Simulation summary

the reaction RhCl(CO)2* + Si* → Rh(CO)2* + SiCl* on Rh(100) was studied in harmonic transition-state theory on r2SCAN+rVV10//rev-vdW-DF2 (remark: the same calculation in rev-vdW-DF2 missed its lab check on barriers; a lower path, on which other bonds change too, may exist), where its 200 °C forward rate constant per site at unit coverages, log10(k/s⁻¹) equals 2.4, its 300 °C forward rate constant per site at unit coverages, log10(k/s⁻¹) equals 4.3, its 400 °C forward rate constant per site at unit coverages, log10(k/s⁻¹) equals 5.6 and its log10 of the reverse rate constant in s⁻¹ at 300 °C, per site at unit coverages equals 2.3.

the reaction cyclo[CCHCHCHCH]* → cyclo[CCCHCHCH]* + H* on Ir(100) was studied in harmonic transition-state theory on RPBE//rev-vdW-DF2, where its log10 of the forward rate constant in s⁻¹ at 200 °C equals 8.4, its log10 of the forward rate constant in s⁻¹ at 300 °C equals 9.3, its log10 of the forward rate constant in s⁻¹ at 400 °C equals 9.9 and its log10 of the reverse rate constant in s⁻¹ at 300 °C, per site at unit coverages equals 7.5.